Computed values

HSE06 with independent particles gives Tl2SrTe2 (R-3m) (wavelength: 589) an independent-particle optical dielectric constant from the HSE06 band structure of 8.41.